Calculated properties

We ran HSE06 on a neutral tantalum-on-niobium antisite defect (site 2 of 3) in TaNb6 in #139 (35-atom cell) and found that its DOS within ~0.4 eV of E_F is 1.179 states/eV per atom.

We ran r²SCAN on gold replacing platinum in BaMgPt2Zn in #119 (1 in 10) and found that its DOS within ~0.4 eV of E_F is 0.357 states/eV per atom.

When Zr2N2Te in #164 is calculated with LDA, the DOS within ~0.4 eV of E_F is 0.136 states/eV per atom.

When a neutral iron-on-tantalum antisite defect in TaFe in #221 (32-atom cell) is calculated with r²SCAN, the DOS within ~0.4 eV of E_F is 0.677 states/eV per atom, the near-E_F spin polarization is 43.35 %, the net magnetic moment of the simulation cell (spin only) is 19.1 μB and the maximum spin magnetic moment on a single atom is 3.077 μB.